Computed values

compound  system  theory  remark  binding energy of occupied level 1 counted down from the HOMO, degenerate levels counted once [eV]  binding energy of occupied level 2 counted down from the HOMO, degenerate levels counted once [eV]  binding energy of occupied level 3 counted down from the HOMO, degenerate levels counted once [eV]  binding energy of occupied level 4 counted down from the HOMO, degenerate levels counted once [eV]  binding energy of occupied level 5 counted down from the HOMO, degenerate levels counted once [eV]  binding energy of occupied level 6 counted down from the HOMO, degenerate levels counted once [eV]
gaseous PH2(OiPr)  name: isopropoxyphosphine  G0W0@ωB97X-D3(BJ)//ωB97X-D3(BJ)  -  9.9  10.8  11.8  12.9  13.4  14.1
gaseous CuF(NH2)  name: amidofluorocopper  G0W0@ωB97X-D3(BJ)//ωB97X-D3(BJ)  not checked against measurements  10.7  10.8  11.1  11.1  11.3  11.6